Relaxed structures from a DFT study of the reaction O-InMe(dmp)* + H2O → O-In(OH)(dmp)* + CH4 (co-reactant's ligand exchange; following O-H* + InMe2(dmp) → O-InMe(dmp)* + CH4; the grafted In is bonded to two OH of the surface; dmp = 3-dimethylaminopropyl) on hydroxylated rutile SnO2(110), with 4.7 terminal OH and 4.7 bridging OH per nm²

They can include metastable forms and reference structures, such as a clean host or a free molecule. Learned potentials proposed many of the starting structures, and made any amorphous part.

A slab (C6H38InNO108Sn48), relaxed in r2SCAN+rVV10 with the first 90 atoms held:
202
Lattice="11.7086 0 0 4.0184 10.9974 0 0 0 32.5" pbc="T T F"
H 0.828 0.143 6.003
H 3.453 1.976 6.006
H 6.062 3.806 6
H 8.692 5.643 6.003
H 11.317 7.475 6.007
H 13.927 9.304 6.001
O 2.922 1.295 6.444
O 5.537 3.125 6.444
O 8.164 4.962 6.444
O 10.786 6.794 6.445
O 13.402 8.622 6.445
O 4.319 10.459 6.444
H 6.565 1.755 6.693
H 9.187 3.588 6.692
H 11.807 5.422 6.694
H 2.718 7.256 6.695
H 5.341 9.089 6.694
H 7.963 10.921 6.693
O 7.095 1.01 7.107
O 9.716 2.843 7.107
O 12.337 4.676 7.109
O 3.249 6.51 7.108
O 5.871 8.343 7.108
O 8.492 10.176 7.108
O 9.669 0.12 8.24
O 12.29 1.953 8.241
O 3.202 3.786 8.242
O 5.824 5.618 8.24
O 8.445 7.452 8.241
O 11.066 9.284 8.242
Sn 2.659 1.777 8.392
Sn 5.279 3.61 8.392
Sn 7.901 5.443 8.391
Sn 10.522 7.275 8.392
Sn 13.143 9.109 8.392
Sn 4.056 10.942 8.392
Sn 8.5 1.793 8.464
Sn 11.122 3.626 8.466
Sn 2.034 5.459 8.466
Sn 4.655 7.292 8.465
Sn 7.277 9.125 8.466
Sn 9.898 10.958 8.466
O 4.719 1.633 8.638
O 7.339 3.466 8.635
O 9.961 5.299 8.638
O 12.582 7.132 8.638
O 3.494 8.965 8.635
O 6.116 10.798 8.637
O 7.262 0.776 9.745
O 9.883 2.609 9.745
O 12.504 4.442 9.746
O 3.417 6.274 9.746
O 6.038 8.107 9.745
O 8.659 9.94 9.746
O 11.658 0.071 10.449
O 5.192 3.738 10.449
O 7.813 5.57 10.449
O 2.571 1.904 10.45
O 10.434 7.403 10.45
O 13.056 9.236 10.45
Sn 1.314 0.911 11.747
O 5.114 1.058 11.712
Sn 3.936 2.744 11.747
O 7.735 2.891 11.712
Sn 6.556 4.577 11.747
O 10.356 4.724 11.713
Sn 9.178 6.41 11.747
O 12.977 6.557 11.713
Sn 11.799 8.243 11.747
O 3.89 8.39 11.713
Sn 14.42 10.076 11.748
O 6.511 10.223 11.714
Sn 7.173 0.904 11.802
Sn 9.794 2.737 11.802
Sn 12.415 4.57 11.802
Sn 3.328 6.403 11.802
Sn 5.949 8.236 11.802
Sn 8.57 10.069 11.802
O 9.226 0.759 11.857
O 11.847 2.592 11.857
O 2.76 4.425 11.858
O 5.381 6.258 11.858
O 8.002 8.091 11.858
O 10.623 9.924 11.857
O 2.657 1.782 13.054
O 5.278 3.615 13.054
O 7.899 5.448 13.054
O 10.52 7.28 13.054
O 13.141 9.114 13.054
O 4.054 10.947 13.054
O 7.117 0.98 13.846
O 9.739 2.814 13.847
O 12.36 4.647 13.844
O 3.282 6.47 13.844
O 5.907 8.302 13.848
O 8.526 10.134 13.849
O 9.638 0.166 15.03
O 12.262 2.005 15.029
O 5.796 5.661 15.045
Sn 11.695 0.021 15.099
Sn 2.601 1.846 15.112
Sn 5.226 3.682 15.097
O 3.171 3.826 15.053
Sn 7.85 5.518 15.097
Sn 13.708 5.511 15.138
Sn 4.625 7.346 15.145
Sn 10.475 7.353 15.097
O 8.42 7.496 15.051
Sn 13.1 9.189 15.112
O 11.047 9.33 15.058
Sn 5.844 0.012 15.153
O 4.662 1.697 15.199
Sn 8.465 1.845 15.152
O 7.285 3.532 15.194
Sn 11.086 3.679 15.152
O 9.91 5.366 15.191
O 12.536 7.201 15.201
O 3.445 9.024 15.175
Sn 7.242 9.177 15.158
O 6.068 10.859 15.172
O 7.205 0.855 16.448
O 9.828 2.691 16.45
O 12.449 4.539 16.446
O 3.369 6.342 16.438
O 5.98 8.181 16.46
O 8.613 10.006 16.453
O 11.615 0.136 17.124
O 2.493 1.949 17.177
O 5.13 3.813 17.156
O 7.759 5.65 17.152
O 10.398 7.474 17.156
O 13.045 9.318 17.182
O 5.061 1.115 18.263
O 7.684 2.957 18.269
O 10.304 4.794 18.27
O 12.954 6.63 18.325
O 3.83 8.416 18.312
O 6.477 10.273 18.277
Sn 3.888 2.775 18.421
Sn 6.526 4.618 18.425
Sn 9.147 6.463 18.428
Sn 11.779 8.308 18.423
Sn 1.242 0.931 18.499
Sn 7.122 0.979 18.504
Sn 9.751 2.803 18.507
Sn 12.362 4.646 18.495
Sn 3.3 6.451 18.477
Sn 5.892 8.314 18.52
Sn 8.522 10.135 18.509
Sn 14.432 10.159 18.491
O 9.177 0.815 18.654
O 11.821 2.662 18.652
O 2.731 4.46 18.657
O 5.368 6.293 18.687
O 7.97 8.122 18.689
O 10.598 9.966 18.653
O 2.695 1.757 19.818
O 5.3 3.569 19.792
O 7.946 5.388 19.779
O 10.556 7.256 19.788
O 13.135 9.112 19.823
O 4.084 10.905 19.763
H 3.223 1.014 20.226
H 5.835 2.81 20.184
H 8.481 4.636 20.184
H 11.081 6.509 20.196
H 13.63 8.415 20.297
O 6.831 1.457 20.459
O 9.488 3.299 20.462
O 12.108 5.119 20.459
O 3.076 6.733 20.518
O 5.593 8.673 20.516
H 5.072 9.512 20.465
O 8.297 10.614 20.469
H 2.395 6.114 20.83
H 6.275 0.776 20.867
H 8.971 2.609 20.9
H 11.553 4.441 20.871
H 7.788 9.921 20.911
H 6.663 5.862 21.581
H 2.715 4.199 21.822
In 4.54 7.398 22.13
H 14.941 9.785 22.244
H 4.885 3.972 22.345
C 6.346 6.291 22.532
C 2.499 4.566 22.826
H 13.337 5.221 22.781
H 7.123 6.999 22.828
H 13.881 8.522 22.892
C 14.904 8.904 22.887
C 4.841 4.432 23.336
N 3.65 5.298 23.349
H 2.25 3.701 23.458
H 6.951 4.472 23.56
C 6.134 5.203 23.575
H 3.455 9.205 23.902
H 4.719 3.624 24.076
H 6.134 5.626 24.585
C 3.354 5.785 24.695
H 2.462 6.41 24.666
H 4.179 6.388 25.074
H 3.182 4.952 25.393

A slab (C6H38InNO108Sn48), relaxed in r2SCAN+rVV10 with the first 90 atoms held:
202
Lattice="11.7086 0 0 4.0184 10.9974 0 0 0 32.5" pbc="T T F"
H 0.828 0.143 6.003
H 3.453 1.976 6.006
H 6.062 3.806 6
H 8.692 5.643 6.003
H 11.317 7.475 6.007
H 13.927 9.304 6.001
O 2.922 1.295 6.444
O 5.537 3.125 6.444
O 8.164 4.962 6.444
O 10.786 6.794 6.445
O 13.402 8.622 6.445
O 4.319 10.459 6.444
H 6.565 1.755 6.693
H 9.187 3.588 6.692
H 11.807 5.422 6.694
H 2.718 7.256 6.695
H 5.341 9.089 6.694
H 7.963 10.921 6.693
O 7.095 1.01 7.107
O 9.716 2.843 7.107
O 12.337 4.676 7.109
O 3.249 6.51 7.108
O 5.871 8.343 7.108
O 8.492 10.176 7.108
O 9.669 0.12 8.24
O 12.29 1.953 8.241
O 3.202 3.786 8.242
O 5.824 5.618 8.24
O 8.445 7.452 8.241
O 11.066 9.284 8.242
Sn 2.659 1.777 8.392
Sn 5.279 3.61 8.392
Sn 7.901 5.443 8.391
Sn 10.522 7.275 8.392
Sn 13.143 9.109 8.392
Sn 4.056 10.942 8.392
Sn 8.5 1.793 8.464
Sn 11.122 3.626 8.466
Sn 2.034 5.459 8.466
Sn 4.655 7.292 8.465
Sn 7.277 9.125 8.466
Sn 9.898 10.958 8.466
O 4.719 1.633 8.638
O 7.339 3.466 8.635
O 9.961 5.299 8.638
O 12.582 7.132 8.638
O 3.494 8.965 8.635
O 6.116 10.798 8.637
O 7.262 0.776 9.745
O 9.883 2.609 9.745
O 12.504 4.442 9.746
O 3.417 6.274 9.746
O 6.038 8.107 9.745
O 8.659 9.94 9.746
O 11.658 0.071 10.449
O 5.192 3.738 10.449
O 7.813 5.57 10.449
O 2.571 1.904 10.45
O 10.434 7.403 10.45
O 13.056 9.236 10.45
Sn 1.314 0.911 11.747
O 5.114 1.058 11.712
Sn 3.936 2.744 11.747
O 7.735 2.891 11.712
Sn 6.556 4.577 11.747
O 10.356 4.724 11.713
Sn 9.178 6.41 11.747
O 12.977 6.557 11.713
Sn 11.799 8.243 11.747
O 3.89 8.39 11.713
Sn 14.42 10.076 11.748
O 6.511 10.223 11.714
Sn 7.173 0.904 11.802
Sn 9.794 2.737 11.802
Sn 12.415 4.57 11.802
Sn 3.328 6.403 11.802
Sn 5.949 8.236 11.802
Sn 8.57 10.069 11.802
O 9.226 0.759 11.857
O 11.847 2.592 11.857
O 2.76 4.425 11.858
O 5.381 6.258 11.858
O 8.002 8.091 11.858
O 10.623 9.924 11.857
O 2.657 1.782 13.054
O 5.278 3.615 13.054
O 7.899 5.448 13.054
O 10.52 7.28 13.054
O 13.141 9.114 13.054
O 4.054 10.947 13.054
O 7.117 0.98 13.847
O 9.739 2.814 13.846
O 12.36 4.647 13.844
O 3.281 6.47 13.843
O 5.907 8.302 13.848
O 8.526 10.134 13.848
O 9.638 0.166 15.03
O 12.262 2.005 15.03
O 5.795 5.661 15.045
Sn 11.695 0.02 15.099
Sn 2.601 1.847 15.112
Sn 5.226 3.682 15.098
O 3.171 3.826 15.053
Sn 7.85 5.518 15.097
Sn 13.708 5.511 15.138
Sn 4.624 7.346 15.145
Sn 10.474 7.353 15.097
O 8.419 7.496 15.051
Sn 13.1 9.189 15.113
O 11.047 9.331 15.059
Sn 5.844 0.013 15.153
O 4.661 1.697 15.198
Sn 8.465 1.845 15.153
O 7.285 3.532 15.194
Sn 11.085 3.678 15.151
O 9.909 5.367 15.19
O 12.535 7.201 15.2
O 3.445 9.024 15.175
Sn 7.242 9.177 15.158
O 6.068 10.859 15.172
O 7.205 0.856 16.449
O 9.827 2.691 16.45
O 12.449 4.538 16.444
O 3.368 6.344 16.439
O 5.979 8.18 16.459
O 8.612 10.007 16.452
O 11.615 0.134 17.124
O 2.494 1.95 17.177
O 5.131 3.812 17.156
O 7.756 5.65 17.152
O 10.398 7.474 17.155
O 13.048 9.318 17.182
O 5.061 1.116 18.262
O 7.685 2.958 18.274
O 10.303 4.794 18.267
O 12.951 6.63 18.321
O 3.831 8.415 18.323
O 6.477 10.271 18.277
Sn 3.887 2.776 18.423
Sn 6.525 4.618 18.426
Sn 9.147 6.463 18.427
Sn 11.778 8.309 18.422
Sn 1.242 0.93 18.497
Sn 7.121 0.98 18.506
Sn 9.751 2.804 18.509
Sn 12.361 4.645 18.491
Sn 3.296 6.452 18.479
Sn 5.894 8.311 18.518
Sn 8.522 10.136 18.507
Sn 14.432 10.16 18.494
O 11.821 2.661 18.647
O 9.177 0.815 18.655
O 2.731 4.462 18.657
O 5.363 6.291 18.689
O 7.972 8.123 18.682
O 10.597 9.967 18.651
O 2.694 1.755 19.817
O 5.299 3.569 19.792
O 7.943 5.4 19.78
O 10.557 7.255 19.788
O 13.134 9.111 19.823
O 4.086 10.905 19.764
H 3.224 1.013 20.225
H 5.832 2.813 20.19
H 8.474 4.653 20.192
H 11.084 6.507 20.192
H 13.628 8.407 20.29
O 6.828 1.45 20.461
O 9.5 3.304 20.463
O 12.107 5.113 20.455
O 3.042 6.744 20.523
O 5.616 8.66 20.519
H 5.102 9.501 20.479
O 8.298 10.613 20.468
H 2.359 6.123 20.829
H 6.267 0.771 20.863
H 8.993 2.612 20.911
H 11.538 4.44 20.859
H 7.789 9.919 20.909
H 6.213 5.488 21.46
In 4.509 7.41 22.12
H 15.051 9.874 22.133
H 2.107 4.538 22.216
C 6.116 6.006 22.414
H 4.251 3.992 22.477
H 7.053 6.541 22.576
C 3.316 9.049 22.847
H 13.988 8.727 22.969
H 13.058 5.857 23.123
C 2.067 5.037 23.184
C 4.392 4.479 23.448
H 6.487 4.139 23.462
C 5.819 5.007 23.525
N 3.386 5.551 23.537
H 3.678 9.413 23.81
H 1.703 4.31 23.926
H 4.206 3.725 24.23
H 6.001 5.45 24.509
C 3.343 6.14 24.873
H 2.571 6.909 24.902
H 4.297 6.607 25.118
H 3.118 5.382 25.638

A slab (C5H36InNO109Sn48), relaxed in r2SCAN+rVV10 with the first 90 atoms held:
200
Lattice="11.7086 0 0 4.0184 10.9974 0 0 0 32.5" pbc="T T F"
H 0.828 0.143 6.003
H 3.453 1.976 6.006
H 6.062 3.806 6
H 8.692 5.643 6.003
H 11.317 7.475 6.007
H 13.927 9.304 6.001
O 2.922 1.295 6.444
O 5.537 3.125 6.444
O 8.164 4.962 6.444
O 10.786 6.794 6.445
O 13.402 8.622 6.445
O 4.319 10.459 6.444
H 6.565 1.755 6.693
H 9.187 3.588 6.692
H 11.807 5.422 6.694
H 2.718 7.256 6.695
H 5.341 9.089 6.694
H 7.963 10.921 6.693
O 7.095 1.01 7.107
O 9.716 2.843 7.107
O 12.337 4.676 7.109
O 3.249 6.51 7.108
O 5.871 8.343 7.108
O 8.492 10.176 7.108
O 9.669 0.12 8.24
O 12.29 1.953 8.241
O 3.202 3.786 8.242
O 5.824 5.618 8.24
O 8.445 7.452 8.241
O 11.066 9.284 8.242
Sn 2.659 1.777 8.392
Sn 5.279 3.61 8.392
Sn 7.901 5.443 8.391
Sn 10.522 7.275 8.392
Sn 13.143 9.109 8.392
Sn 4.056 10.942 8.392
Sn 8.5 1.793 8.464
Sn 11.122 3.626 8.466
Sn 2.034 5.459 8.466
Sn 4.655 7.292 8.465
Sn 7.277 9.125 8.466
Sn 9.898 10.958 8.466
O 4.719 1.633 8.638
O 7.339 3.466 8.635
O 9.961 5.299 8.638
O 12.582 7.132 8.638
O 3.494 8.965 8.635
O 6.116 10.798 8.637
O 7.262 0.776 9.745
O 9.883 2.609 9.745
O 12.504 4.442 9.746
O 3.417 6.274 9.746
O 6.038 8.107 9.745
O 8.659 9.94 9.746
O 11.658 0.071 10.449
O 5.192 3.738 10.449
O 7.813 5.57 10.449
O 2.571 1.904 10.45
O 10.434 7.403 10.45
O 13.056 9.236 10.45
Sn 1.314 0.911 11.747
O 5.114 1.058 11.712
Sn 3.936 2.744 11.747
O 7.735 2.891 11.712
Sn 6.556 4.577 11.747
O 10.356 4.724 11.713
Sn 9.178 6.41 11.747
O 12.977 6.557 11.713
Sn 11.799 8.243 11.747
O 3.89 8.39 11.713
Sn 14.42 10.076 11.748
O 6.511 10.223 11.714
Sn 7.173 0.904 11.802
Sn 9.794 2.737 11.802
Sn 12.415 4.57 11.802
Sn 3.328 6.403 11.802
Sn 5.949 8.236 11.802
Sn 8.57 10.069 11.802
O 9.226 0.759 11.857
O 11.847 2.592 11.857
O 2.76 4.425 11.858
O 5.381 6.258 11.858
O 8.002 8.091 11.858
O 10.623 9.924 11.857
O 2.657 1.782 13.054
O 5.278 3.615 13.054
O 7.899 5.448 13.054
O 10.52 7.28 13.054
O 13.141 9.114 13.054
O 4.054 10.947 13.054
O 7.12 0.979 13.848
O 9.739 2.81 13.846
O 12.361 4.642 13.842
O 3.281 6.466 13.841
O 5.91 8.3 13.844
O 8.529 10.135 13.848
O 9.639 0.165 15.04
O 12.261 2.001 15.037
O 5.798 5.662 15.047
Sn 11.695 0.018 15.1
Sn 2.602 1.843 15.109
Sn 5.228 3.682 15.098
Sn 11.084 3.677 15.147
O 3.171 3.824 15.058
Sn 7.852 5.517 15.1
Sn 13.707 5.507 15.136
Sn 4.625 7.345 15.134
Sn 10.477 7.352 15.106
O 8.421 7.497 15.059
Sn 13.099 9.185 15.116
O 11.046 9.329 15.061
Sn 5.847 0.013 15.154
O 4.663 1.697 15.197
Sn 8.467 1.845 15.157
O 7.287 3.532 15.192
O 9.91 5.368 15.191
O 12.536 7.197 15.194
O 3.446 9.022 15.173
Sn 7.245 9.178 15.152
O 6.067 10.855 15.166
O 12.437 4.544 16.439
O 3.367 6.352 16.429
O 5.977 8.181 16.45
O 7.205 0.857 16.45
O 9.825 2.704 16.451
O 8.608 10.01 16.45
O 11.623 0.117 17.13
O 2.501 1.928 17.169
O 5.143 3.812 17.155
O 7.767 5.645 17.161
O 10.411 7.47 17.174
O 13.051 9.297 17.183
O 5.069 1.115 18.268
O 7.682 2.959 18.279
O 10.311 4.799 18.3
O 12.953 6.624 18.339
O 6.474 10.266 18.279
Sn 3.894 2.769 18.411
Sn 6.528 4.619 18.436
Sn 9.15 6.465 18.439
O 3.834 8.402 18.356
Sn 1.244 0.93 18.492
Sn 7.132 0.971 18.508
Sn 9.749 2.811 18.512
Sn 12.368 4.637 18.487
Sn 3.295 6.435 18.463
Sn 5.899 8.304 18.498
Sn 11.794 8.309 18.46
Sn 8.523 10.137 18.504
Sn 14.426 10.154 18.492
O 9.19 0.83 18.625
O 11.82 2.657 18.646
O 2.726 4.438 18.572
O 10.59 9.962 18.643
O 5.371 6.296 18.685
O 7.972 8.123 18.688
O 2.695 1.753 19.809
O 5.294 3.572 19.791
O 7.932 5.41 19.805
O 10.559 7.253 19.815
O 13.113 9.201 19.79
O 4.09 10.907 19.774
H 3.223 1.013 20.22
H 5.824 2.823 20.196
H 8.466 4.66 20.206
H 11.085 6.512 20.219
H 5.125 9.571 20.401
O 6.851 1.44 20.464
O 9.483 3.289 20.471
O 12.181 5.086 20.471
O 3.124 6.437 20.506
O 5.617 8.716 20.509
O 8.296 10.606 20.468
H 13.575 8.999 20.679
H 2.301 5.981 20.756
H 6.297 0.757 20.869
H 8.942 2.605 20.889
H 11.652 4.395 20.896
H 7.783 9.91 20.9
H 15.017 9.966 21.588
In 4.277 7.58 21.909
O 14.622 9.127 21.869
H 5.868 5.487 22.089
H 13.116 5.697 22.663
C 5.71 6.263 22.844
H 6.663 6.763 23.003
H 12.742 7.386 23.053
H 3.366 4.755 23.305
C 13.198 6.469 23.427
N 2.895 6.726 23.741
C 3.611 5.486 24.082
C 5.129 5.679 24.13
H 5.566 4.697 24.342
H 12.646 6.134 24.318
H 14.168 8.625 24.484
C 2.987 7.728 24.804
H 3.242 5.089 25.04
H 5.387 6.311 24.984
H 4.028 7.991 24.991
H 14.256 7.353 25.74

A slab (C5H36InNO109Sn48), relaxed in r2SCAN+rVV10 with the first 90 atoms held:
200
Lattice="11.7086 0 0 4.0184 10.9974 0 0 0 32.5" pbc="T T F"
H 0.828 0.143 6.003
H 3.453 1.976 6.006
H 6.062 3.806 6
H 8.692 5.643 6.003
H 11.317 7.475 6.007
H 13.927 9.304 6.001
O 2.922 1.295 6.444
O 5.537 3.125 6.444
O 8.164 4.962 6.444
O 10.786 6.794 6.445
O 13.402 8.622 6.445
O 4.319 10.459 6.444
H 6.565 1.755 6.693
H 9.187 3.588 6.692
H 11.807 5.422 6.694
H 2.718 7.256 6.695
H 5.341 9.089 6.694
H 7.963 10.921 6.693
O 7.095 1.01 7.107
O 9.716 2.843 7.107
O 12.337 4.676 7.109
O 3.249 6.51 7.108
O 5.871 8.343 7.108
O 8.492 10.176 7.108
O 9.669 0.12 8.24
O 12.29 1.953 8.241
O 3.202 3.786 8.242
O 5.824 5.618 8.24
O 8.445 7.452 8.241
O 11.066 9.284 8.242
Sn 2.659 1.777 8.392
Sn 5.279 3.61 8.392
Sn 7.901 5.443 8.391
Sn 10.522 7.275 8.392
Sn 13.143 9.109 8.392
Sn 4.056 10.942 8.392
Sn 8.5 1.793 8.464
Sn 11.122 3.626 8.466
Sn 2.034 5.459 8.466
Sn 4.655 7.292 8.465
Sn 7.277 9.125 8.466
Sn 9.898 10.958 8.466
O 4.719 1.633 8.638
O 7.339 3.466 8.635
O 9.961 5.299 8.638
O 12.582 7.132 8.638
O 3.494 8.965 8.635
O 6.116 10.798 8.637
O 7.262 0.776 9.745
O 9.883 2.609 9.745
O 12.504 4.442 9.746
O 3.417 6.274 9.746
O 6.038 8.107 9.745
O 8.659 9.94 9.746
O 11.658 0.071 10.449
O 5.192 3.738 10.449
O 7.813 5.57 10.449
O 2.571 1.904 10.45
O 10.434 7.403 10.45
O 13.056 9.236 10.45
Sn 1.314 0.911 11.747
O 5.114 1.058 11.712
Sn 3.936 2.744 11.747
O 7.735 2.891 11.712
Sn 6.556 4.577 11.747
O 10.356 4.724 11.713
Sn 9.178 6.41 11.747
O 12.977 6.557 11.713
Sn 11.799 8.243 11.747
O 3.89 8.39 11.713
Sn 14.42 10.076 11.748
O 6.511 10.223 11.714
Sn 7.173 0.904 11.802
Sn 9.794 2.737 11.802
Sn 12.415 4.57 11.802
Sn 3.328 6.403 11.802
Sn 5.949 8.236 11.802
Sn 8.57 10.069 11.802
O 9.226 0.759 11.857
O 11.847 2.592 11.857
O 2.76 4.425 11.858
O 5.381 6.258 11.858
O 8.002 8.091 11.858
O 10.623 9.924 11.857
O 2.657 1.782 13.054
O 5.278 3.615 13.054
O 7.899 5.448 13.054
O 10.52 7.28 13.054
O 13.141 9.114 13.054
O 4.054 10.947 13.054
O 7.118 0.978 13.848
O 9.739 2.812 13.846
O 12.36 4.643 13.842
O 3.279 6.466 13.84
O 5.911 8.303 13.844
O 8.53 10.136 13.848
O 9.641 0.166 15.037
O 12.26 2.002 15.033
O 5.798 5.664 15.042
Sn 11.695 0.018 15.101
Sn 2.601 1.844 15.11
Sn 5.227 3.684 15.098
Sn 11.084 3.677 15.149
O 3.17 3.825 15.055
Sn 7.852 5.517 15.101
Sn 13.705 5.507 15.137
Sn 4.624 7.345 15.13
Sn 10.476 7.352 15.105
O 8.421 7.496 15.056
Sn 13.099 9.187 15.115
O 11.045 9.328 15.062
Sn 5.845 0.012 15.162
O 4.663 1.698 15.195
Sn 8.467 1.845 15.153
O 7.287 3.533 15.193
O 9.909 5.367 15.193
O 12.536 7.198 15.196
O 3.447 9.022 15.172
Sn 7.247 9.179 15.152
O 6.067 10.855 15.168
O 7.215 0.853 16.446
O 12.435 4.544 16.442
O 3.371 6.349 16.426
O 5.977 8.181 16.448
O 9.826 2.702 16.453
O 8.606 10.001 16.456
O 11.622 0.119 17.133
O 2.491 1.934 17.168
O 5.137 3.827 17.152
O 7.763 5.653 17.163
O 10.405 7.466 17.172
O 13.053 9.302 17.181
O 5.068 1.12 18.21
O 7.683 2.962 18.272
O 10.311 4.799 18.31
O 12.956 6.627 18.331
O 3.825 8.399 18.345
O 6.479 10.269 18.288
Sn 3.895 2.766 18.405
Sn 6.526 4.619 18.436
Sn 9.147 6.466 18.441
Sn 11.793 8.309 18.448
Sn 1.245 0.933 18.497
Sn 7.126 0.973 18.501
Sn 9.747 2.812 18.515
Sn 12.369 4.639 18.494
Sn 3.294 6.43 18.457
Sn 5.895 8.314 18.49
Sn 8.525 10.142 18.52
Sn 14.422 10.156 18.496
O 9.185 0.831 18.639
O 2.727 4.438 18.565
O 10.594 9.959 18.622
O 11.818 2.659 18.662
O 5.373 6.305 18.705
O 7.965 8.123 18.716
O 2.701 1.75 19.805
O 5.295 3.569 19.784
O 7.934 5.403 19.807
O 10.561 7.252 19.811
O 13.107 9.193 19.787
O 4.091 10.902 19.775
H 3.238 1.015 20.225
H 5.828 2.812 20.179
H 8.468 4.647 20.203
H 11.095 6.514 20.215
H 5.034 9.616 20.358
O 8.385 10.72 20.444
O 6.787 1.414 20.451
O 9.463 3.287 20.472
O 12.217 5.132 20.471
O 3.138 6.416 20.511
O 5.532 8.754 20.487
H 6.103 0.781 20.741
H 13.521 8.945 20.684
H 2.304 5.982 20.776
H 8.921 2.602 20.889
H 11.756 4.431 20.952
H 8.273 10.024 21.143
H 7.346 7.23 21.605
In 4.304 7.608 21.822
O 14.428 8.899 21.978
H 14.696 9.819 22.079
H 9.691 7.694 22.313
H 10.496 9.246 22.512
H 5.73 5.503 22.576
C 7.163 7.141 22.678
N 8.429 9.3 22.808
C 5.789 6.529 22.945
C 9.708 8.604 22.909
H 5.282 0.184 23.092
H 7.929 6.462 23.068
H 6.406 9.1 23.146
C 7.314 8.509 23.325
H 3.537 0.119 23.375
C 8.494 10.577 23.509
H 5.546 6.519 24.009
H 9.956 8.349 23.953
H 7.401 8.39 24.422
H 8.675 10.445 24.588
